Calculated properties

When Cs2Li3At5 [C2/m, monoclinic] (+3.6% biaxial strain in the (100) plane) is calculated with HSE06, the longest center-to-vertex distance in the At coordination polyhedron is 2.912 Å and the ε_⊥ (normal to the (100) plane) is -3.094 %.